First-principles data

We ran r2SCAN+rVV10 on one Au atom on free-standing monolayer 1H-MoS2 with two neighbouring empty S columns (where it lands) and found that its Bader charge of Au is -0.22 e, its Hirshfeld moment of Au is 0.02 μB, its net spin moment is 1 μB and its shortest Au-Mo distance is 2.70 Å.